Q: What does LDA give for ordered SrZr0.5Hf0.5O3 [P4/mcc, tetragonal] (remark: doubtful: it includes the strain energy of another functional's geometry)?
A: The relative energy E_rel (reference: I4/m ordering) is 0.414 meV atom⁻¹.

Task: estimate the LAK result for ordered SrZr0.5Ti0.5O3 [P4/mbm, tetragonal] (remark: doubtful: it includes the strain energy of another functional's geometry).
Answer: relative energy E_rel (reference: I4/m ordering) 2.933 meV atom⁻¹

Q: What does PBEsol+U give for ordered SrHf0.5Ti0.5O3 [P4/mcc, tetragonal] (remark: doubtful: it includes the strain energy of another functional's geometry)?
A: The relative energy E_rel (reference: I4/m ordering) is 6.480 meV atom⁻¹.